| Compound | Symmetry | System | Method | Remark | Result |
|---|---|---|---|---|---|
| ordered LaPd2Ge1.5Si0.5 | P-4m2, tetragonal | neutral Pd monovacancy (site 1 of 3), vs. pure elements, 30 atoms/cell | HSE06 hybrid DFT | doubtful: it includes the strain energy of another functional's geometry | formation energy 2.21 eV |
| Fe4Co3 | - | (001) film, about 10 Å thick ({100} on the underlying cubic axes), with Ru for the outermost Fe | HSE06 hybrid DFT | - | theoretical band gap 0.00 eV |
| Mo3W4Ta4(100) surface | C2/m, monoclinic | 14.3 Å thin film | HSE06 hybrid DFT | - | work function 3.82 eV |
| Al4Ga2La | Cmmm, orthorhombic | - | DFT (PBEsol) | without LO-TO splitting | highest zone-center phonon 297 cm⁻¹ |
| NiCoRu2 | P-6m2, hexagonal | neutral Ni-on-Ru antisite, calculated in a cell of 36 atoms | r2SCAN meta-GGA | doubtful | net spin moment of the cell 9.123 μB |
| MgBi2O6 | P42/mnm | Ga substituting for Mg, 1 in 4 | r2SCAN+rVV10 | - | substitution energy 1.12 eV |
| SnAl5Ca2Sr3 | P-6m2, hexagonal | neutral Sr monovacancy (5-fold site), calculated in a cell of 33 atoms | r2SCAN meta-GGA | - | mean outward shift of the defect site's first shell of neighbours -0.121 Å; largest shift of a host atom 0.288 Å |
| Zn5Mg2S7 | R3m, rhombohedral | substitutional Cd on the Zn site (site 5 of 5), 1 out of 15 | SOGGA | doubtful: it includes the strain energy of another functional's geometry | substitution energy 0.43 eV |
| ordered Hf0.5Zr0.5TaSi(100) surface | I4mm, tetragonal | 9.5 Å thin film | r2SCAN meta-GGA | - | surface energy 2.58 J/m² |
| ordered Ca2Sn0.5Ge0.5Te3 | C2/m, monoclinic | - | HSE06 hybrid DFT | - | formation energy -1.25 eV per atom |
| Sc3Zn2Ga | P4/mmm | (110) surface, 7.0 Å film | r2SCAN meta-GGA | - | mean distance to the nearest neighbour 2.840 Å; distance between the film's outermost nuclei 4.853 Å; shortest distance between two atoms 2.810 Å |
| FeSb2O6(100) surface | P42/mnm, tetragonal | 7.0 Å thin film | DFT (PBEsol) | - | surface energy 1.09 J/m² |